| Crystal | Space group | observed | Theory | Result |
|---|---|---|---|---|
| CsVBr₃ | P6₃/mmc, #194 | - | r2SCAN+U+rVV10 | density 4.54 g/cm³; energy above competing phases -68 meV/atom |
| rock-salt BaTe | Fm3̄m, #225 | density = 5.13 g/cm³ (298 K), cohesive energy = 707 kJ/mol (heats of formation) | r2SCAN+rVV10 | density 5.10 g/cm³; energy above competing phases -314 meV/atom; cohesive energy 4.48 eV/atom |
| SrF2 | Pnma | SrF2 (Fm-3m): cohesive energy = 5.28 eV per atom (heats of formation); SrF2 (cubic, Fm-3m): density = 4.277 g/cm³ (single crystal, 300 K) | r²SCAN | density 4.74 g/cm³; energy above competing phases 27 meV/atom; cohesive energy 5.40 eV/atom |
| TbMn2Si2 | I4/mmm | - | r²SCAN | density 6.47 g/cm³; energy above competing phases -56 meV/atom; states at Fermi level 0.62 per eV per atom |
| Na₅AuSe₁₂ | P2₁, #4 | - | r2SCAN+rVV10 | density 4.47 g/cm³; energy above competing phases -5 meV/atom; cohesive energy 2.92 eV/atom |
| ordered Sr₀.₅Ca₀.₅Tl₃ | P4/mmm, #123 | - | r²SCAN | density 9.65 g/cm³; energy above competing phases 16 meV/atom; cohesive energy 2.34 eV/atom; states at Fermi level 0.50 per eV per atom |
| YSF | Pnma | YSF (hexagonal β, P63/mmc): density = 3.97 g/cm³ (X-ray density) | r²SCAN | density 4.61 g/cm³; cohesive energy 5.99 eV/atom |
| SrW₂P₂ | P6̄m2, #187 | - | GGA-PBE | density 7.30 g/cm³; energy above competing phases 107 meV/atom; cohesive energy 5.56 eV/atom; states at Fermi level 0.32 per eV per atom |